Calculated properties

We ran rev-vdW-DF2 on the decomposition of HCl* to Cl* and H* on the (10-12) surface of NbSi2, Si-terminated and precovered with 9.1 Cl per nm² (surface cell area 1.53 nm²) (remark: the layer has a lower arrangement that the search missed; the surface itself rearranges; counts from the reactant's rearranged layer; the search may have missed a lower arrangement of the layer; may include a further rebuilding of the surface) and found that its Cl-H distance in the transition state (breaking bond) is 1.48 Å, its magnitude of the transition state's imaginary frequency (rigid slab) is 272 cm-1, its net Bader charge on the adsorbate in the transition state is -0.25 e and its zero-point correction to the forward barrier is -0.07 eV.